Task: estimate the HSE06 + spin-orbit coupling result for ordered Cd0.75Zn0.25O [Cmmm].
Answer: undoped Seebeck coefficient with scattering by density of states (600 K) -754 μV/K and undoped Seebeck coefficient with scattering by density of states (900 K) -492 μV/K

Q: What does HSE06 + spin-orbit coupling give for MgAgAs-type LuNiSb?
A: The undoped Seebeck coefficient with scattering by density of states (300 K) is 477 μV/K, the undoped Seebeck coefficient with scattering by density of states (600 K) is 247 μV/K and the undoped Seebeck coefficient with scattering by density of states (900 K) is 172 μV/K.

Q: What does r2SCAN + spin-orbit coupling give for Cd2BeO3 [Cmc21] (remark: The undoped crystal's own electrons and holes change the coefficient by 10 μV/K or more up to 10¹⁸ per cm³ at 900 K, and the second set's often at heavier doping and lower temperature too. Those values hang on the gap, and on giving electrons and holes the same relaxation time. r2SCAN usually makes a gap too narrow. HSE06 gives these bands a gap of 2.15 eV)?
A: The undoped Seebeck coefficient with scattering by density of states (900 K) is -632 μV/K.

Q: What does r2SCAN + spin-orbit coupling give for AgRhS2 [R-3m] (remark: The undoped crystal's own electrons and holes change the coefficient by 10 μV/K or more up to 10¹⁸ per cm³ at 600 K and up to 10¹⁹ at 900 K, and the second set's often at heavier doping and lower temperature too. Those values, of which some even have their sign reversed, hang on the gap, and on giving electrons and holes the same relaxation time. r2SCAN usually makes a gap too narrow. HSE06 gives these bands a gap of 1.64 eV)?
A: The undoped Seebeck coefficient with scattering by density of states (600 K) is -765 μV/K and the undoped Seebeck coefficient with scattering by density of states (900 K) is -523 μV/K.

Task: estimate the HSE06 + spin-orbit coupling result for ScSeS [C2/m].
Answer: undoped Seebeck coefficient with scattering by density of states (600 K) -279 μV/K and undoped Seebeck coefficient with scattering by density of states (900 K) -292 μV/K

Q: What does HSE06 + spin-orbit coupling give for AgAlGeTe4 [I-4]?
A: The undoped Seebeck coefficient with scattering by density of states (600 K) is -12 μV/K and the undoped Seebeck coefficient with scattering by density of states (900 K) is -151 μV/K.

Q: What does r2SCAN + spin-orbit coupling give for BaMg2Sn2 [P4/nmm] (remark: The undoped crystal's own electrons and holes change the coefficient by 10 μV/K or more up to 10²¹ per cm³ at 300 K, up to 10²¹ at 600 K and up to 10²¹ at 900 K, and the second set's often at heavier doping and lower temperature too. Those values, of which some even have their sign reversed, hang on the overlap, and on giving electrons and holes the same relaxation time. r2SCAN can close a real gap. HSE06 gives these bands no gap)?
A: The undoped Seebeck coefficient with scattering by density of states (300 K) is -1 μV/K, the undoped Seebeck coefficient with scattering by density of states (600 K) is 2 μV/K and the undoped Seebeck coefficient with scattering by density of states (900 K) is -2 μV/K.

Task: estimate the r2SCAN + spin-orbit coupling result for CuCdGaS3 [Cm] (remark: The undoped crystal's own electrons and holes change the coefficient by 10 μV/K or more up to 10¹⁸ per cm³ at 600 K and up to 10¹⁹ at 900 K, and the second set's often at heavier doping and lower temperature too. Those values, of which some even have their sign reversed, hang on the gap, and on giving electrons and holes the same relaxation time. r2SCAN usually makes a gap too narrow. HSE06 gives these bands a gap of 1.42 eV).
Answer: undoped Seebeck coefficient with scattering by density of states (600 K) -439 μV/K and undoped Seebeck coefficient with scattering by density of states (900 K) -288 μV/K

Task: estimate the HSE06 + spin-orbit coupling result for YbMg2Sb2 [P-3m1].
Answer: undoped Seebeck coefficient with scattering by density of states (600 K) 210 μV/K and undoped Seebeck coefficient with scattering by density of states (900 K) -131 μV/K

Q: What does r2SCAN + spin-orbit coupling give for CuGaSe2 [P3m1] (remark: The undoped crystal's own electrons and holes change the coefficient by 10 μV/K or more up to 10²⁰ per cm³ at 300 K, up to 10²¹ at 600 K and up to 10²¹ at 900 K, and the second set's often at heavier doping and lower temperature too. Those values, of which some even have their sign reversed, hang on the overlap, and on giving electrons and holes the same relaxation time. r2SCAN can close a real gap. HSE06 gives these bands no gap)?
A: The undoped Seebeck coefficient with scattering by density of states (300 K) is -65 μV/K, the undoped Seebeck coefficient with scattering by density of states (600 K) is -85 μV/K and the undoped Seebeck coefficient with scattering by density of states (900 K) is -68 μV/K.

Task: estimate the HSE06 + spin-orbit coupling result for LaZnPO [P4/nmm].
Answer: undoped Seebeck coefficient with scattering by density of states (900 K) -754 μV/K

Task: estimate the HSE06 + spin-orbit coupling result for Mg2ZnN2 [I4/mmm].
Answer: undoped Seebeck coefficient with scattering by density of states (900 K) -664 μV/K

Task: estimate the r2SCAN + spin-orbit coupling result for hexagonal barium zirconium selenide [P63/mmc] (remark: The undoped crystal's own electrons and holes change the coefficient by 10 μV/K or more up to 10¹⁹ per cm³ at 300 K, up to 10²⁰ at 600 K and up to 10²⁰ at 900 K, and the second set's often at heavier doping and lower temperature too. Those values hang on the gap, and on giving electrons and holes the same relaxation time. r2SCAN can close a real gap. HSE06 gives these bands a gap of 0.02 eV).
Answer: undoped Seebeck coefficient with scattering by density of states (300 K) -1 μV/K, undoped Seebeck coefficient with scattering by density of states (600 K) -41 μV/K and undoped Seebeck coefficient with scattering by density of states (900 K) -59 μV/K

Q: What does r2SCAN + spin-orbit coupling give for ordered HgTe0.25S0.75 [Pmn21] (remark: The undoped crystal's own electrons and holes change the coefficient by 10 μV/K or more up to 10¹⁹ per cm³ at 300 K, up to 10²⁰ at 600 K and up to 10²⁰ at 900 K, and the second set's often at heavier doping and lower temperature too. Those values, of which some even have their sign reversed, hang on the gap, and on giving electrons and holes the same relaxation time. r2SCAN usually makes a gap too narrow)?
A: The undoped Seebeck coefficient with scattering by density of states (300 K) is -78 μV/K, the undoped Seebeck coefficient with scattering by density of states (600 K) is -54 μV/K and the undoped Seebeck coefficient with scattering by density of states (900 K) is -45 μV/K.

Task: estimate the r2SCAN + spin-orbit coupling result for PtSnS [Pca21] (remark: The undoped crystal's own electrons and holes change the coefficient by 10 μV/K or more up to 10¹⁹ per cm³ at 900 K, and the second set's often at heavier doping and lower temperature too. Those values hang on the gap, and on giving electrons and holes the same relaxation time. r2SCAN usually makes a gap too narrow. HSE06 gives these bands a gap of 1.03 eV).
Answer: undoped Seebeck coefficient with scattering by density of states (600 K) -584 μV/K and undoped Seebeck coefficient with scattering by density of states (900 K) -375 μV/K

Q: What does r2SCAN + spin-orbit coupling give for Ba2Cu2S3 [C2/m] (remark: The undoped crystal's own electrons and holes change the coefficient by 10 μV/K or more up to 10¹⁸ per cm³ at 600 K and up to 10¹⁹ at 900 K, and the second set's often at heavier doping and lower temperature too. Those values, of which some even have their sign reversed, hang on the gap, and on giving electrons and holes the same relaxation time. r2SCAN usually makes a gap too narrow. HSE06 gives these bands a gap of 1.49 eV)?
A: The undoped Seebeck coefficient with scattering by density of states (600 K) is -577 μV/K and the undoped Seebeck coefficient with scattering by density of states (900 K) is -409 μV/K.